Calculated properties

Within rVV10, As4S3O (space group P1, no. 1) is found to have an average distance from O to its 2 nearest neighbors of 1.889 Å.